Within HSE06-D3(BJ)//r2SCAN+rVV10, the etch step *GaF + *N + HF(g) + H2O(g) → *GaF-F + *N-H + H2O(g) (HF splitting its H-F bond over GaF and N, with H2O as the proton's relay) on GaN(10-10), with one F on each top Ga and one H on each top N (0.99 nm² supercell) (remark: not checked against measurements; includes a rearrangement after desorption) is found to have an energy change on desorption of the gaseous product of -0.77 eV. The etch step *Co + *Br → CoBr(g) (the Co is an adatom, and takes Br from the terrace) on Co(0001) with a terrace Br density of 1.2 per nm² (0.84 nm² supercell) was studied in rev-vdW-DF2//r2SCAN+rVV10 (remark: not checked against measurements; the open-shell product is less sure; the product is barely a minimum), where its energy change on desorption of the gaseous product equals 3.72 eV. The etch step (*Si)2GeF2 + HF(g) + H2O(g) → (*Si)GeF3 + *SiH + H2O(g) (HF breaking the Ge-Si back bond, with H2O as the proton's relay; once the site has reacted with 1 HF) on Si0.5Ge0.5(100)-(2×1), with one H on each dimer atom (at a site where one Ge atom starts bonded to F at 1.74, F at 1.76, Si at 2.39, Si at 2.39 Å, 1.22 nm² cell) was studied in rev-vdW-DF2//r2SCAN+rVV10 (remark: not checked against measurements; a better way to the gas may need less; one random arrangement of the alloy), where its energy change on desorption of the gaseous product equals 0.37 eV. Within RPBE//r2SCAN+rVV10, the etch step (*O)SiF3 + CH3F(g) → *OCH3 + SiF4(g) (CH3F breaking the last Si-O back bond; once the site has reacted with 1 HF) on amorphous SiO2 with 4.1 F per nm² (at the Si that starts bonded to F at 1.56, F at 1.57, F at 1.57 and O at 1.61 Å, whose 1.61 Å bond breaks, 1.45 nm² cell) (remark: not checked against measurements; a better way to the gas may need less; one patch of a glass that a learned potential made; one site of one small amorphous model; the surface is metastable, as it has a lower form) is found to have an E$_{des}$ of the gaseous product of -0.18 eV. Within RPBE//r2SCAN+rVV10, the reaction GeH4(g) + Cl* → H* + GeH3Cl(g) (exchange with a surface group; the two bonds swap partners) at a surface Si atom on Cl-covered Si(001)-(2×1) whose reaction site has one P atom directly underneath (2.36 nm² supercell) (remark: not checked against measurements; includes a rearrangement after desorption) is found to have a ΔE$_{des}$ of the gaseous product of -1.11 eV. The etch step *RuO2 + *F → RuO2F(g) (the Ru is an adatom, and takes F from the terrace) on Ru(0001) with 4.0 F per nm² on its terrace (1.01 nm² cell) was studied in RPBE//r2SCAN+rVV10 (remark: not checked against measurements; a structure isn't fully relaxed; the open-shell product is less sure), where its energy change on desorption of the gaseous product equals 2.11 eV. The etch step *NbCl + *Cl → NbCl2(g) (the Nb is an adatom, and takes Cl from the terrace) on Nb(110) with a terrace Cl density of 0.8 per nm² (1.23 nm² supercell) was studied in RPBE//r2SCAN+rVV10 (remark: not checked against measurements; the open-shell product is less sure), where its energy change on desorption of the gaseous product equals 3.88 eV. Within rev-vdW-DF2//r2SCAN+rVV10, the reaction NH3(g) + CH3* → NH2* + CH4(g) (exchange with a surface group; the molecule's H atom bonds to the surface group's C atom, and the rest of the molecule stays on the surface) at a surface Ga atom on H/GaN(0001) (adsorbed H outside the reacting site, 1 Sc atom in the nearest like top-layer site not bonded to it) (0.75 ML H coverage, H on an adjacent Ga, 1.05 nm² surface cell) (remark: not checked against measurements; includes a rearrangement after desorption; the surface rearranged as it relaxed) is found to have a ΔE$_{des}$ of the gaseous product of -0.23 eV. The etch step (*N)2(*NH)SiF + HF(g) + H2O(g) → (*N)(*NH)SiF2 + *NH + H2O(g) (HF breaking the Si-N back bond (to *N), with H2O as the proton's relay) on non-crystalline Si$_3$N$_4$ with surface concentrations [NH$_2$] = 4.3 nm⁻² and [NH] = 4.3 nm⁻² (1.16 nm² slab cell, reaction at the Si with starting bonds of 1.61 Å to F and 1.70, 1.78 and 1.82 Å to N, of which the 1.78 Å one is cleaved) was studied in RPBE//r2SCAN+rVV10 (remark: not checked against measurements; a better way to the gas may need less; its edge-sharing tetrahedra may be unusually reactive; one patch of a glass that a learned potential made; one site of one small amorphous model; the surface is metastable, as it has a lower form), where its E$_{des}$ of the gaseous product equals 0.23 eV. The reaction H* + H* → H2(g) (recombinative desorption) at neighbouring atoms of two dimers in one row (Ge-H and Ge-H) on otherwise clean Ge(001)-2×1 at ε∥ = −3.0% (2.41 nm² supercell) was studied in rev-vdW-DF2//r2SCAN+rVV10 (remark: not checked against measurements; a state with two lone dangling bonds may have a lower, spin-polarized form; includes a rearrangement after desorption), where its ΔE$_{des}$ of the gaseous product equals -0.16 eV. Within HSE06-D3(BJ)//r2SCAN+rVV10, the etch step (*C)3Si(OH) + HF(g) + H2O(g) → (*C)2SiF(OH) + *CH + H2O(g) (HF breaking the Si-C back bond, with H2O as the proton's relay) on SiC (4H polytype, (0001) surface, one OH on every top Si) (cell area 0.98 nm²) (remark: not checked against measurements; a better way to the gas may need less; on the hexagonally stacked one of this polytype's two terraces) is found to have an E$_{des}$ of the gaseous product of 0.41 eV. Within rev-vdW-DF2//r2SCAN+rVV10, the etch step *NH2 + *NH → *N + NH3(g) (NH3 forming from NH2 and a neighbouring NH; once the site has reacted with 3 HF) on adsorbate-free AlN(10-10) (0.93 nm² supercell) (remark: not checked against measurements; a better way to the gas may need less) is found to have an energy change on desorption of the gaseous product of 1.89 eV. The reaction O-H* + Ti(OiPr)4 → O-Ti(OiPr)3* + iPrOH (first ligand exchange) on hydroxylated monoclinic HfO2(-111), with 2.3 terminal OH and 2.3 bridging OH per nm² (1.31 nm² cell) was studied in HSE06-D3(BJ)//r2SCAN+rVV10 (remark: not checked against measurements; includes a rearrangement after desorption), where its ΔE$_{des}$ of the gaseous product equals -0.37 eV. Within rev-vdW-DF2//r2SCAN+rVV10, the etch step *La + *OH + HBr(g) → *La-Br + H2O(g) (HBr turning OH into H2O) on hydroxylated hexagonal La2O3(0001), with 10.0 OH per nm² (1.20 nm² supercell) (remark: not checked against measurements; a better way to the gas may need less; the surface has many forms, and lower ones may exist; the surface is metastable, as it has a lower form) is found to have an energy change on desorption of the gaseous product of 0.31 eV. The etch step *Ti + *OH + HBr(g) → *Ti-Br + H2O(g) (HBr turning OH into H2O; once the site has reacted with 1 HBr) on pristine rutile TiO$_2$(110) (1.15 nm² supercell) was studied in r2SCAN+rVV10 (remark: not checked against measurements; a better way to the gas may need less; sensitive to the slab's thickness), where its energy change on desorption of the gaseous product equals 1.97 eV. Within RPBE//r2SCAN+rVV10, the etch step *MoBr3 + *Br → MoBr4(g) (the Mo is an adatom, and takes Br from the terrace) on Mo(110) with a terrace Br density of 0.9 per nm² (1.12 nm² supercell) (remark: not checked against measurements; the open-shell product is less sure) is found to have a ΔE$_{des}$ of the volatile product from its most stable adsorbed configuration located of 4.06 eV. The reaction SiH4(g) + Cl* → H* + SiH3Cl(g) (exchange with a surface group; the two bonds swap partners) at a surface Si atom on Si$_{0.75}$Ge$_{0.25}$(001)-2×1 with Cl surface coverage, in-plane lattice constant fixed to that of Si (ε = −1.0%) (2.36 nm² supercell) was studied in r2SCAN+rVV10 (remark: not checked against measurements; includes a rearrangement after desorption; one random arrangement of the alloy), where its ΔE$_{des}$ of the gaseous product equals -0.05 eV. Within RPBE//r2SCAN+rVV10, the ligand transfer F* + SiHCl(CH3)2 → Cl* + SiHF(CH3)2, which hands Cl to a top Ga atom (originally bonded to 3 F and 2 O) on fluorinated β-phase Ga$_2$O$_3$(010) with 11.6 F per square nanometre (1.37 nm² supercell) (remark: not checked against measurements; includes a rearrangement after desorption; the ligand ends on another atom; the surface is metastable, as it has a lower form) is found to have an energy change on desorption of the gaseous product of -1.54 eV. Within RPBE//r2SCAN+rVV10, the etch step (*Si)3Si• + Cl2(g) → (*Si)3SiCl + Cl(g) (the dangling bond taking Cl from Cl2) on hydrogen-terminated silicon (111) with one Si-H bond per top-layer atom (cell area 1.15 nm²) (remark: not checked against measurements; other bonds change too) is found to have an E$_{des}$ of the gaseous product of 1.14 eV. The etch step *Al + *OH + HF(g) → *Al-F + H2O(g) (HF turning OH into H2O; once the site has reacted with 1 HF) on bare α-Al2O3(0001) (1.37 nm² cell) was studied in ωB97M-V//r2SCAN+rVV10 (remark: not checked against measurements; a better way to the gas may need less; a surface atom is also pulled from its site), where its energy change on desorption of the gaseous product equals 1.33 eV. Within rev-vdW-DF2//r2SCAN+rVV10, the etch step *RhF + *F → RhF2(g) (the Rh is an adatom, and takes F from the terrace) on Rh(111) with a terrace F density of 9.1 per nm² (0.99 nm² supercell) (remark: not checked against measurements; its electronic state is in doubt; r2SCAN+rVV10's magnetism here may be an artefact; the open-shell product is less sure) is found to have an energy change on desorption of the gaseous product of 2.29 eV and a ΔE$_{des}$ of the volatile product from its most stable adsorbed configuration located of 2.52 eV. Within ωB97M-V//r2SCAN+rVV10, the etch step *OH + *OH → *O + H2O(g) (H2O forming from OH and a neighbouring OH; once the site has reacted with 2 HF) on bare tetragonal SrTiO3(001), TiO2-ended (1.21 nm² cell) (remark: not checked against measurements) is found to have an energy change on desorption of the gaseous product of 0.53 eV. The reaction OH* + aniline → NHPh* + H2O (surface group's replacement) on hydroxylated MgO(111) (bridging OH coverage 13.1 nm⁻²) (0.91 nm² supercell) was studied in RPBE//r2SCAN+rVV10 (remark: not checked against measurements; includes a rearrangement after desorption; the product isn't quite the equation's), where its ΔE$_{des}$ of the gaseous product equals -0.72 eV. Within RPBE//r2SCAN+rVV10, the etch step *PtF5 + *F → PtF6(g) (the Pt is an adatom, and takes F from the terrace) on Pt(111) with a terrace F density of 8.4 per nm² (1.07 nm² supercell) (remark: not checked against measurements; the open-shell product is less sure) is found to have a ΔE$_{des}$ of the volatile product from its most stable adsorbed configuration located of 1.05 eV. Within RPBE//r2SCAN+rVV10, the etch step *NiCl + *Cl → NiCl2(g) (the Ni is an adatom, and takes Cl from the terrace) on NiAl(110) at a terrace Cl density of 4.3 per nm² (0.92 nm² supercell) (remark: not checked against measurements; the open-shell product is less sure; the product is barely a minimum) is found to have an energy change on desorption of the gaseous product of 1.42 eV. The etch step *Au + *Br → AuBr(g) (the Au is an adatom, and takes Br from the terrace) on Au(111) with 0.9 Br per nm² on its terrace (1.16 nm² cell) was studied in rev-vdW-DF2//r2SCAN+rVV10 (remark: not checked against measurements), where its energy change on desorption of the gaseous product equals 2.33 eV. The etch step *IrCl2 + *Cl → IrCl3(g) (the Ir is an adatom, and takes Cl from the terrace) on Ir(111) with a terrace Cl density of 1.0 per nm² (1.02 nm² supercell) was studied in RPBE//r2SCAN+rVV10 (remark: not checked against measurements; other bonds change too; the open-shell product is less sure), where its energy change on desorption of the gaseous product equals 2.23 eV and its ΔE$_{des}$ of the volatile product from its most stable adsorbed configuration located equals 2.80 eV. Within RPBE//r2SCAN+rVV10, the etch step *AlF + *F → AlF2(g) (the Al is an adatom, and takes F from the terrace) on Al(111) with a terrace F density of 8.2 per nm² (1.10 nm² supercell) (remark: not checked against measurements; other bonds change too; the open-shell product is less sure) is found to have an energy change on desorption of the gaseous product of 2.16 eV and a ΔE$_{des}$ of the volatile product from its most stable adsorbed configuration located of 1.14 eV. Within RPBE//r2SCAN+rVV10, the ligand transfer F* + Hacac → acac* + HF, which hands acac to a top Al atom (originally bonded to 4 F and 2 O) on amorphous AlOF (a-AlOF) (1.39 nm² supercell) (remark: not checked against measurements; includes a rearrangement after desorption; one site of one small amorphous model; other bonds change too; the product has a lower form; the starting site has a lower form) is found to have an energy change on desorption of the gaseous product of -0.56 eV.